First-principles data

Formula  Symmetry  Case  Theory  Remark  Result
Sr₂AgGa  P2₁/m  neutral vacant Sr site (next to 4 Ag and 3 Ga), 32-atom cell, chemical potentials of the pure elements  HSE06  doubtful: it includes the strain energy of another functional's geometry  E_f 1.89 eV
columbite-type SnO₂  -  Be-on-Sn substitution, on 1 of 8 sublattice sites  r2SCAN  -  ΔE_sub 3.66 eV
HfTaAg  P4/nmm  (1 1 0)-oriented surface, slab thickness = 14.4 Å  PBEsol  -  N(E) within ~0.2 eV of EF 0.866 states/eV per atom
Ra₂TlTaO₆  Fm3̄m  (1 1 0)-oriented surface, slab thickness = 12.0 Å  HSE06  -  calculated direct gap Eg,dir 1.980 eV
CoNiInSb  Pmma  neutral In vacancy, 32-atom cell  r2SCAN+rVV10  -  N(E) within ~0.4 eV of EF 0.550 states/eV per atom; spin polarization near EF -17.59 %; net spin magnetization integrated over the cell 9.717 μB; highest spin magnetic moment among all atomic sites 1.540 μB
Nb4Pt  C2/m  (001) surface, 8.2 Å film  r2SCAN  -  WF 3.70 eV
GeSi₄C₂  Cm  neutral H in an interstitial position, 42-atom cell, chemical potentials of the pure elements  LDA  doubtful: it includes the strain energy of another functional's geometry  E_f 0.21 eV
InGaAlP₃  Cc  (0 1 0)-oriented surface, slab thickness = 5.9 Å  WC  -  calculated direct gap Eg,dir 0.831 eV
SrNiCu₂  R3̄m  (112̄0)-oriented surface, slab thickness = 4.1 Å  TM  -  WF 3.76 eV
Fe₂C  -  (010) film, approximately 10 Å thick  HSE06  -  magnetic moment per atom 1.53 μ_B/atom
Zr₂V₃Ir  P6₃/mmc  -  r2SCAN  -  cell parameter a 5.189 Å; unit-cell parameter c 8.503 Å; theoretical density 8.836 g/cm^3; mean nearest-neighbour (NN) spacing 2.711 Å; average distance from V to its 6 nearest neighbors 2.602 Å
In₆ReO₁₂  R3̄  neutral vacant O site (4-fold site), 38-atom cell, chemical potentials of the pure elements  r2SCAN+rVV10  doubtful: it includes the strain energy of another functional's geometry  E_f 3.75 eV
ScNiSn  F4̄3m  Pt-on-Ni substitution, on 1 of 8 sublattice sites  LDA  -  N(E) within ~0.4 eV of EF 0.928 states/eV per atom
Na₁₀Pd₅S₉O  P1  large pair separation  HSE06  doubtful: the reference from which the result counts may be unsound  E(pair) − E(isolated defects) -0.082 eV
NpH₂  Fm3̄m  (1 1 1)-oriented surface, slab thickness = 5.9 Å  PBEsol+SOC  not the ground state; doubtful: differences from other cells or methods may come from unequal k-meshes, smearings or other settings  magnetic moment per atom 1.28 μ_B/atom
AgIn₄  I4/m  (1 1 0)-oriented surface, slab thickness = 14.6 Å  mTASK  doubtful: the cells may differ in a second way, such as a distortion that only some of them made, so their differences needn't come from the stated change  WF 3.75 eV